First-principles data

Within GGA-PBEsol, B19 TiPt in Pmma, orthorhombic ((001)-plane biaxial strain: +2%, cell clamped out of plane) is found to have a calculated band gap of 0.00 eV.